Simulation summary

With LDA, we obtain for the (010) surface of VNiGe in P21/m (4.0 Å film) a N(E) within ~0.2 eV of EF of 0.810 states/eV per atom.
With r2SCAN, we obtain for the (110) surface of Fe3Co2Ni3 in P4mm (6.9 Å film) a N(E) within ~0.2 eV of EF of 0.800 states/eV per atom, a spin polarization ratio near the Fermi energy of -61.14 % and a maximum local spin moment of 3.259 Bohr magnetons.
With HSE06, we obtain for the rhombohedral Ba2RhNi2(11-20) surface in R-3m, rhombohedral (d_slab = 6.3 Å) a N(E) within ~0.2 eV of EF of 0.785 states/eV per atom.
Calculations on the tetragonal Cu5Al2Si(100) surface in I4/mmm, tetragonal (d_slab = 3.8 Å) with PBEsol yield a N(E) within ~0.2 eV of EF of 0.456 states/eV per atom.